Simulation summary

In2AsP (P-4m2), O on As's site, in the growth that favours it most by r2SCAN+rVV10 with HSE06 band edges -> formation energy (charge +1, Fermi level at VBM) 1.01 eV, formation energy (charge 0, Fermi level at VBM) 1.84 eV, formation energy (charge -1, Fermi level at VBM) 2.96 eV
K3Al2As3 (No. 11), arsenic monovacancy, reduced coordinates (0.67, 0.25, 0.26), position 2e by DD-RSH-CAM (remark: further charges may be stable) -> E(3+/2+) - E_VBM 0.04 eV, E_CBM - E(3+/2+) 2.43 eV, E(2+/+) - E_VBM 0.28 eV, E_CBM - E(2+/+) 2.20 eV, E(+/-) - E_VBM 1.90 eV, E_CBM - E(+/-) 0.58 eV
ScAl3N4 (No. 8), nitrogen antisite on the aluminum site, position 2a, x/a = 0.49, y/b = 0, z/c = 0.49 by r2SCAN with HSE06 band edges -> 300 K emission peak width (FWHM) for capture of a VBM hole by the -1 charge state 0.62 eV
La3IrO7 (No. 63), (101) facet, terminated by half a plane of O over O and O by r²SCAN -> surface energy 0.96 J m-2
SrCa3O4 (No. 221), oxygen-site fluorine, Wyckoff position 3d (0.5, 0, 0), growth conditions most favorable for the defect by r2SCAN with HSE06 band edges -> formation energy with the Fermi level at midgap -0.85 eV
Zn3Mo2O9 (No. 11), neutral zinc monovacancy, Wyckoff 2a, (x, y, z) = (0, 0, 0), Zn-rich chemical potentials by r²SCAN -> formation energy E_f 6.15 eV
Cd2OS (No. 8), (30-1) facet, terminated by 2 Cd over CdO2S2, from the bulk band edges by HSE -> CBM depth below vacuum 5.04 eV
C8H8O2 (No. 14), oxygen-site chlorine, reduced coordinates (0.11, 0.05, 0.87), position 4e by r2SCAN+rVV10 with HSE06 band edges -> E(+/0) - E_VBM 2.06 eV, E_CBM - E(+/0) 1.63 eV
RbKS (Pnma), interstitial H by r2SCAN+rVV10 with HSE06 band edges -> number of unpaired electrons (q = +1) 0.00, number of unpaired electrons (q = 0) 1, number of unpaired electrons (q = -1) 0.00
In2O3 (Pbcn), (100) surface, ending in O over In, from the bulk band edges by HSE -> IP 6.96 eV [measured: In2O3 (Ia-3): ionisation energy 8.15 eV]
Y4SiSe3 (No. 139), neutral selenium monovacancy, Wyck. 2b, frac. coords. 0 0 0.5, Se-rich environment by r²SCAN -> energy of formation with atoms fixed at their unrelaxed positions 4.55 eV
Nb2Cr2C3 (No. 12), (31-1) facet, terminated by Cr over Nb2C3 by r²SCAN -> sphere-integrated magnetic moment of the topmost chromium atoms 2.07 Bohr magnetons
monoclinic bismuth trioxide, oxygen self-interstitial, defect formation energy minimized over growth conditions by r2SCAN with HSE06 band edges -> formation energy (charge +2, Fermi level at VBM) 0.45 eV, formation energy (charge +1, Fermi level at VBM) 1.64 eV, formation energy (charge 0, Fermi level at VBM) 2.27 eV, formation energy (charge -2, Fermi level at VBM) 4.52 eV
Ag3VSe3S (No. 160), (0001) facet, terminated by V over 3 Se by r2SCAN+rVV10 -> WF 4.89 eV
β-Ga2O3 (C2/m), C on O's site by HSE (remark: C_O(+5) may not be converged) -> spin magnetic moment in the +5 charge state 1 Bohr magnetons
CsCu5Se3 (No. 51), (001) facet, terminated by Cs over 2 Se, from the bulk band edges by HSE (remark: The ionisation energy lies outside the usual range, so it may be wrong) -> CBM depth below vacuum 0.93 eV
MgCd2Se2S (No. 36), magnesium monovacancy by HSE -> E(2+/0) - E_VBM 0.83 eV, E_CBM - E(2+/0) 1.63 eV, E(0/2-) - E_VBM 1.19 eV, E_CBM - E(0/2-) 1.27 eV
FrSc(SeO4)2 (P-3), interstitial O, in equilibrium with the phases into which the crystal would decompose by r2SCAN with HSE06 band edges -> formation energy with the Fermi level at midgap 1.70 eV
Ti3SBr7 (No. 156) by HSE -> calculated electronic band gap of a single layer 2.10 eV
Pt0.857Po0.143S2 (No. 164), random mixed crystal by HSE -> calculated bandgap 1.26 eV
Mn4GaAlC2 (No. 187), (0001) facet, terminated by Mn over C, Mn and Al by r²SCAN -> WF 4.73 eV
MgSnN2 (magnesium tin nitride) (No. 122), tin-site aluminum, in equilibrium with the competing phases the host would decompose into by r2SCAN with HSE06 band edges (remark: further charges may be stable) -> formation energy with the Fermi level at midgap 1.67 eV
diamond cubic Si (Fd-3m), Ga on Si's site next to interstitial Na by HSE -> pairing energy (positive = bound) for p-type limit, E_F = E_v 0.63 eV, pairing energy (positive = bound) for E_F = E_v + E_g/2 0.63 eV, pairing energy (positive = bound) for n-type limit, E_F = E_c 0.63 eV, pairing energy (positive = bound) for neutral defects 1.77 eV
M'-yttrium tantalate, oxygen monovacancy, at (x, y, z) = (0.27, 0.44, 0.99), Wyckoff 4g by r2SCAN with HSE06 band edges -> 300 K emission peak width (FWHM) for capture of a VBM hole by the +1 charge state 0.73 eV
NaCa2Si3O8(OH) (P-1), Ca vacancy, site 2i at 0.36 0.42 0.15 by r2SCAN with HSE06 band edges -> number of unpaired electrons (q = -1) 1, number of unpaired electrons (q = -2) 0.00
MgGa2V3O8 (No. 12) by r²SCAN -> mean atomic volume 10.3 A^3/atom
MgPdAgGa (No. 216), (100) facet, terminated by half a plane of PdAg over MgGa by r²SCAN -> isotropic part of the surface stress tensor (positive for tension) 1.4 N/m
3C-silicon carbide (No. 216), carbon-site boron neighboring a silicon monovacancy by r²SCAN (remark: B_C–v_Si(+1) can rearrange into a lower defect; v_Si can rearrange into a lower defect) -> pairing energy (positive = bound) for B_C^+ + V_Si^0 -> (B_C-V_Si)^+ 1.67 eV
InAl4Sb5 (Imm2), Sb vacancy, site 2b at 0 0.5 0.22, in the growth that favours it most by r2SCAN+rVV10 with HSE06 band edges (remark: further charges may be stable) -> formation energy (charge +3, Fermi level at VBM) 2.79 eV, formation energy (charge +2, Fermi level at VBM) 2.73 eV, formation energy (charge +1, Fermi level at VBM) 1.89 eV, formation energy (charge 0, Fermi level at VBM) 2.52 eV, formation energy (charge -1, Fermi level at VBM) 3.02 eV, formation energy (charge -2, Fermi level at VBM) 4.29 eV
Bi2NiCoO6 (P21/c) by r²SCAN -> calculated band gap including spin-orbit coupling 0.00 eV
GaVO4 (gallium vanadate) (No. 12), vanadium-site molybdenum by HSE (remark: further charges may be stable) -> E(+/0) - E_VBM 2.56 eV, E_CBM - E(+/0) 1.15 eV
kappa-aluminium oxide, oxygen-site chlorine, 4a (0.02, 0.17, 0.14), allowed μ_i giving the lowest defect ΔH_f by r2SCAN with HSE06 band edges -> formation energy (charge +1, Fermi level at VBM) -1.85 eV